Calculated properties

| formula | space group | case | method | theoretical bandgap [eV] | expt. |
|---|---|---|---|---|---|
| CuPt-ordered InGaP2 | R3m | +1.5% uniaxial strain along [0001] | GW (G₀W₀@PBE) | 1.39 | unstrained Ga0.5In0.5P (CuPt-ordered, R3m): band gap 1.85 eV (298 K, ordered alloy, smallest gap observed) |